Simulation summary

[HISS] missing germanium atom near the interface of pseudomorphic Si0.5Ge0.5 on Si(001), 2.1 Å deep in Si0.5Ge0.5 from interface 1, site coordinated by 2 Ge and 2 Si (remark: one site in one model; shallow levels aren't counted): stable charge with the Fermi level at the VBM of Si0.5Ge0.5 = 0.00 e, stable charge with the Fermi level at the CBM of Si0.5Ge0.5 = -2 e
[hybrid DFT (HSE06)] SiO2 on Si0.5Ge0.5(001) strained to the silicon lattice, Si dangling bond (backed by two Si and one Ge, a centre of the Pb family) near the interface, 0.9 Å from interface 1 on the Si0.5Ge0.5 side (remark: one site in one model; shallow levels aren't counted): stable charge with the Fermi level at the VBM of Si0.5Ge0.5 = 0.00 e, stable charge with the Fermi level at the CBM of Si0.5Ge0.5 = -1 e